Computed values

We ran DFT-PBEsol on a sheet of In3Ga5Se8 (remark: doubtful: the cell and its end members may not have kept one structure) and found that its E$_{mix}$ (reference: InSe and GaSe sheets of the same type) is 10.83 meV/atom.